DFT results

1. amorphous gallium-zinc oxide (1:5 Ga:Zn), Zn atom (bonded to 3 O; to 4 O without the defect; 3.06 Å from the defect) at an O vacancy holding two H (charge 0; as two H on metals; the missing O was bonded to 2 Ga and 1 Zn; nearest metals Ga at 1.8 Å, Zn at 2.0 Å, Ga at 2.8 Å, Zn at 3.2 Å and Zn at 3.3 Å): r²SCAN (remark: not checked against measurements; a learned potential made the glass; includes a lasting rearrangement of the glass; with the core hole its sign may differ) Zn 1s binding energy shift without final-state effects, relative to the Zn average in the defect-free film 1.18 eV, Zn 1s binding energy shift without final-state effects, relative to the same atom in the absence of the defect 0.74 eV